Q: What does r²SCAN give for NaMgF3 (sodium magnesium fluoride) (space group Pnma) (temp. 300 K)?
A: The median free path (heat carriers) is 8.4 nm, the median speed (heat carriers) is 3.2 km/s and the median lifetime (heat carriers) is 2.6 ps.

Task: estimate the r²SCAN result for PdAlCrO6 (space group P42nm) (at 300 K).
Answer: median free path (heat carriers) 100 nm, median speed (heat carriers) 4.6 km/s and median lifetime (heat carriers) 17 ps